DFT results

compound  space group  system  theory  ML-potential ΔE_ads(CO) on the ML-relaxed, not DFT-relaxed, structure [eV]
SnAl4InRh6  Pmmm  (210) surface plane  learned potential, on a structure that it relaxed and DFT didn't  -1.63
Au2Rh3Zr  P-3m1  (10-10) surface plane  learned potential, on a structure that it relaxed and DFT didn't  -2.05
GaCo3Ti2  P-3m1  (11-20) surface plane  learned potential, on a structure that it relaxed and DFT didn't  -1.77
CrSi2-type NbGe2  -  (0001) surface plane  learned potential, on a structure that it relaxed and DFT didn't  -1.34
BaIrGe3  I4mm  (100) surface  learned potential, on a structure that it relaxed and DFT didn't  -1.78
RhSn  P213  (100) surface  learned potential, on a structure that it relaxed and DFT didn't  -1.45
WPtAg  P4/nmm  (001) surface  learned potential, on a structure that it relaxed and DFT didn't  -0.21
MgRh2Sn2  P-3m1  (0001) surface  learned potential, on a structure that it relaxed and DFT didn't  -1.12
Pd2Os2Hf3  I4/mmm  (001) surface plane, slab: large  learned potential, on a structure that it relaxed and DFT didn't  -0.69
Sn2Ir2Mg  P-3m1  (0001) surface plane  learned potential, on a structure that it relaxed and DFT didn't  -1.40